PBEsol gives Zr6Mn7 [No. 166] a volume of 15.2 Å3/atom.
HSE06 gives a sheet of SbSeCl a calculated largest energy gap near the Fermi level of 1.954 eV and a calculated energy gap between occupied and unoccupied states of 1.954 eV.
r2SCAN+SOC gives a (110) slab of Y4RuPt3 [No. 123] (4.8 Å film) a work function Φ of 2.97 eV.
SCAN+rVV10 predicts that a neutral chromium vacancy defect (site 2 of 2) in NbMoCr2C2 [No. 99] (24-atom cell, from the pure elements) (remark: doubtful: it includes the strain energy of another functional's geometry) has a formation energy of 2.25 eV.
HSE06 gives a (101) slab of ScV2Ga4 [No. 139] (4.0 Å film) a calculated VBM–CBM gap of 0.00 eV.
rSCAN gives the (010) surface of Al2O3 [P21/c] (12.0 Å film) an electron affinity of 3.70 eV. As measured, Al2O3 (phase not stated) has an electron affinity of 1.35 eV.
r2SCAN predicts that a (010) slab of Mg2Si [No. 62] (10.4 Å film) has a density of electronic states g(E) within roughly 0.2 eV on either side of the Fermi level of 0.148 states/eV per atom.
PBEsol gives Al substituting for Zn in MgSc2Zn [P4mm] (1 in 8) a density of electronic states g(E) within roughly 0.4 eV on either side of the Fermi level of 0.960 states/eV per atom.
rev-vdW-DF2 predicts that a sheet of GeTe [P212121] (2 layers) has a VBM depth below vacuum of 4.89 eV.
r2SCAN gives phosphorus on the nitrogen site in Hf6NO [No. 148] (1 in 4) a density of electronic states g(E) within roughly 0.4 eV on either side of the Fermi level of 0.450 states/eV per atom.
HSE06 predicts that a (11-20) slab of Cd2In2O5 [No. 160] (7.1 Å film) has a mean distance to the closest neighbouring atom of 2.099 Å, a separation of the film's two opposite outermost atomic planes of 5.808 Å and a smallest interatomic separation of 2.032 Å.
PBEsol+DMFT predicts that a (010) slab of PtNiGe2 [No. 11] (5.4 Å film) has a maximum PM-phase persistent d-shell moment of 0.047 μB, a maximum instantaneous local moment of a d shell of 0.982 μB and a m*/m_band of 1.102.
r2SCAN predicts that Sc4Ge2O [No. 139] has a volume of 18.1 Å3/atom.
mBEEF gives MoWCo4Ni2 [Cmmm] a ΔH_f of 0.05 eV atom⁻¹.
SCAN+rVV10 predicts that a neutral Po vacancy in Rb2PoBr6 [I4/m] (36-atom cell) has a M_tot per cell of 4 μB and a maximum site-projected spin moment of 0.521 μB.
PBEsol predicts that zinc on the aluminum site (site 2 of 2) in MnFeAl2 [No. 119] (1 in 18) has a density of electronic states g(E) within roughly 0.4 eV on either side of the Fermi level of 0.756 states/eV per atom, a spin polarisation near the Fermi level of -32.97 %, a M_tot per cell of 41.04 μB and a maximum site-projected spin moment of 2.541 μB.